Relaxed structures from a DFT study of Ta on Hf's site next to interstitial H in HfO2 (Pca21)

They can include metastable forms, forms that only their symmetry keeps from distorting, and reference structures, such as a clean host or a free molecule. Many lattices were held, and may come from another functional. Learned potentials proposed many of the starting structures, and made any amorphous part.

A supercell with the defect (1 H, 47 Hf, 96 O and 1 Ta atoms, charge -3, net moment 1 μB), relaxed in HSE06:
145
Lattice="-5.2461 -10.0602 5.0588 -5.2461 5.0301 -10.1176 5.2461 -5.0301 -10.1176" pbc="T T T"
Hf -0.196 -1.132 -17.734
O -1.408 0.183 -16.463
O -1.417 -4.849 -16.435
O -0.714 -2.17 -15.881
Hf 0.136 -3.878 -15.169
Hf -2.44 -1.152 -15.173
Hf -2.597 -6.411 -14.977
Ta -4.704 -8.591 -14.869
H -4.705 -6.846 -14.455
O -3.786 -5.082 -13.853
O -1.191 -4.846 -13.874
O -3.835 -0.168 -13.911
O -1.202 0.217 -13.943
O 0.678 -2.849 -13.363
O -1.926 -2.134 -13.362
O -4.532 -2.813 -13.34
O -1.977 -7.081 -13.086
O -4.739 -8.194 -12.739
Hf -0.169 -1.148 -12.671
Hf -2.808 -8.884 -12.635
Hf -5.401 -6.256 -12.632
Hf -0.158 -6.18 -12.599
Hf -2.761 -3.824 -12.612
Hf 2.454 -3.831 -12.629
Hf -2.816 1.204 -12.644
O 3.651 -5.043 -11.533
O -3.983 -10.34 -11.358
O -1.356 -9.882 -11.393
O -4.017 -5.24 -11.36
O 1.144 -5.18 -11.352
O -4.037 -0.175 -11.377
O -1.419 0.211 -11.406
O -1.413 -4.81 -11.34
O -5.948 -2.178 -10.857
O -3.338 -2.851 -10.805
O 1.86 -2.849 -10.832
O -0.729 -2.149 -10.849
O -3.341 2.198 -10.835
O -3.24 -7.958 -10.662
O -0.659 -7.174 -10.742
O -5.943 -7.146 -10.716
Hf -5.031 -8.883 -10.181
Hf -2.434 -11.243 -10.132
Hf 0.184 -8.907 -10.089
Hf -2.432 -6.216 -10.094
Hf 2.791 -6.192 -10.112
Hf -5.077 -3.864 -10.117
Hf 0.14 -3.839 -10.107
Hf -2.457 -1.147 -10.12
Hf -5.079 1.176 -10.09
O -3.835 -10.255 -8.862
O -6.467 -4.854 -8.892
O 4.02 -4.814 -8.911
O -6.448 0.162 -8.853
O -1.213 0.187 -8.888
O -1.186 -9.903 -8.846
O -3.839 -5.216 -8.847
O 1.395 -5.221 -8.849
O -1.223 -4.843 -8.828
O -3.834 -0.19 -8.84
O -1.921 -12.244 -8.367
O -7.133 -2.213 -8.378
O -4.56 -7.907 -8.276
O 0.711 -7.883 -8.296
O -7.2 -7.17 -8.278
O 3.333 -7.212 -8.297
O -4.558 -2.866 -8.276
O 0.702 -2.867 -8.3
O -1.921 -2.18 -8.331
O -4.563 2.158 -8.286
O -1.924 -7.188 -8.25
Hf -8.103 -3.87 -7.667
Hf -2.787 -8.914 -7.6
Hf -5.435 -6.218 -7.601
Hf -0.168 -6.208 -7.581
Hf -2.815 -3.854 -7.583
Hf 2.466 -3.873 -7.616
Hf -0.182 -1.178 -7.624
Hf -2.82 1.2 -7.582
Hf -0.123 -11.344 -7.526
Hf 2.454 -8.901 -7.531
Hf -5.481 -1.176 -7.539
O -6.682 -4.8 -6.364
O -1.422 0.159 -6.376
O -4.042 -10.243 -6.347
O 1.138 -10.165 -6.298
O -1.433 -9.908 -6.324
O -4.045 -5.225 -6.331
O 1.208 -5.201 -6.324
O -9.309 -5.144 -6.335
O -1.423 -4.831 -6.315
O -4.055 -0.217 -6.309
O -8.777 -2.603 -6.22
O -0.838 -12.412 -5.956
O -3.322 -7.896 -5.78
O 1.91 -7.845 -5.767
O -5.964 -7.171 -5.782
O -0.704 -7.188 -5.772
O -3.359 -2.854 -5.78
O 1.931 -2.875 -5.765
O -0.711 -2.174 -5.812
O -3.325 2.127 -5.764
O -6.053 -2.199 -5.695
Hf -2.409 -11.275 -5.073
Hf -5.076 -8.873 -5.087
Hf -2.45 -6.204 -5.066
Hf -7.74 -6.125 -5.081
Hf -5.09 -3.864 -5.065
Hf -2.453 -1.164 -5.056
Hf 0.176 -8.861 -5.027
Hf 0.17 -3.836 -5.049
O -1.197 0.182 -3.856
O -3.845 -10.26 -3.842
O -1.205 -9.886 -3.818
O -9.134 -5.292 -3.762
O -3.835 -5.213 -3.803
O -6.453 -4.861 -3.817
O -1.214 -4.854 -3.802
O -3.818 -0.184 -3.777
O -4.539 -7.897 -3.283
O -7.18 -7.2 -3.277
O -1.911 -7.212 -3.276
O -1.919 -2.212 -3.307
O -1.955 -12.197 -3.203
O -4.582 -2.861 -3.246
O 0.681 -2.854 -3.24
Hf -2.784 -8.914 -2.58
Hf -5.429 -6.211 -2.548
Hf -0.181 -6.189 -2.523
Hf -2.808 -3.849 -2.526
Hf -0.201 -1.133 -2.489
O -4.021 -10.274 -1.32
O -1.393 -9.882 -1.307
O -4.029 -5.243 -1.266
O -1.425 -4.85 -1.267
O -3.31 -7.911 -0.801
O -5.979 -7.247 -0.811
O -3.335 -2.856 -0.752
O -0.708 -2.204 -0.71
Hf -5.084 -8.914 -0.084
Hf -2.447 -11.238 -0.018
Hf -2.46 -6.228 -0.006
O -3.862 -10.27 1.219
O -3.786 -5.203 1.273
O -4.534 -7.865 1.579
